Task: estimate the DFT-PBEsol result for a (11-20) slab of Ir-Cu compound IrCu3 (No. 166) (6.5 Å slab).
Answer: work function φ 4.7 eV

Q: What does HISS+SOC give for a (101) slab of Ta-Rh compound TaRh (No. 123) (18.2 Å slab)?
A: The work function φ is 4.6 eV.

Task: estimate the optB88-vdW result for a (101) slab of barium scandium arsenide (BaScAs) (No. 129) (11.9 Å slab).
Answer: work function φ 2.5 eV

Task: estimate the r2SCAN+SOC result for a (010) slab of Ta-Mo-Rh compound Ta3Mo2Rh (No. 65) (20.1 Å slab).
Answer: work function φ 4.8 eV

Q: What does DFT (LDA) give for a (11-20) slab of yttrium platinum telluride (Y2PtTe) (~10 Å thick, indexed on the ordered crystal's axes, outermost Pt replaced by Ir)?
A: The work function φ is 3.5 eV.

Task: estimate the r2SCAN+SOC result for the (010) surface of Sc2Ru3Al (Cmmm) (13.1 Å film).
Answer: work function φ 4.2 eV

Task: estimate the DFT-r2SCAN result for a sheet of NbTi2SnS8 (C2) (2 layers).
Answer: work function φ 5.8 eV

Task: estimate the DFT-HSE06 result for a (101) slab of strontium bismuth fluoride (Sr2BiF2) (~8 Å thick, indexed on the ordered crystal's axes, outermost F replaced by N).
Answer: work function φ 3.8 eV

Task: estimate the DFT-r2SCAN result for a (100) slab of Ca-Pd compound Ca2Pd3 (No. 127) (14.0 Å slab).
Answer: work function φ 3.1 eV

Q: What does DFT-HSE06 give for the (100) surface of CrP2 (C2/m) (17.6 Å film)?
A: The work function φ is 4.6 eV.

Q: What does DFT-PBEsol give for a (110) slab of Ti-Mo-Mn compound Ti2MoMn3 (No. 123) (8.3 Å slab)?
A: The work function φ is 4.7 eV.

Q: What does DFT-PBEsol give for a (110) slab of W-Cr compound W3Cr (No. 225) (4.4 Å slab)?
A: The work function φ is 4.7 eV.

Task: estimate the HISS result for a (100) slab of yttrium rhodium aluminum germanide (Y2RhAl4Ge2) (No. 139) (6.2 Å slab).
Answer: work function φ 4.2 eV

Q: What does MGGAC give for a (010) slab of Pd-In compound Pd7In3 (No. 12) (8.2 Å slab)?
A: The work function φ is 4.5 eV.

Task: estimate the DFT-r2SCAN result for a (11-20) slab of Fe-Co-Ni compound Fe2CoNi3 (No. 164) (4.9 Å slab).
Answer: work function φ 4.3 eV

Q: What does DFT-PBEsol give for a (101) slab of V-W-Ir compound V4WIr5 (No. 123) (10.8 Å slab)?
A: The work function φ is 4.5 eV.

Q: What does DFT-PBEsol give for a (100) slab of lanthanum tantalum germanide (LaTaGe) (No. 129) (8.1 Å slab)?
A: The work function φ is 3.4 eV.

Q: What does DFT-HSE06 give for a (10-10) slab of Y-Ru-Fe compound Y2RuFe3 (No. 194) (8.7 Å slab) (remark: doubtful)?
A: The work function φ is 2.8 eV.

Q: What does BEEF-vdW give for a (110) slab of Mg-Nb-Rh compound MgNb2Rh3 (No. 123) (4.1 Å slab)?
A: The work function φ is 4.2 eV.

Task: estimate the DFT-PBEsol result for a (001) film of La3Ag2Al4 (about 8 Å thick (on the ordered crystal's own axes), with Zn for the outermost Al).
Answer: work function φ 3.1 eV

Q: What does r2SCAN-L give for the (11-20) surface of NiSn (P63/mmc) (13.7 Å film)?
A: The work function φ is 4.5 eV.

Q: What does WC give for a (100) slab of P1 Sb2 Y3 (No. 139) (8.4 Å slab)?
A: The work function φ is 3.6 eV.

Task: estimate the DFT-PBEsol result for a (100) slab of titanium ruthenium silicide (Ti2RuSi2) (~9 Å thick, indexed on the ordered crystal's axes, outermost Ti replaced by Hf).
Answer: work function φ 4.1 eV

Task: estimate the HISS result for the (100) surface of NpPd2Ge2 (I4/mmm) (4.1 Å film).
Answer: work function φ 4.4 eV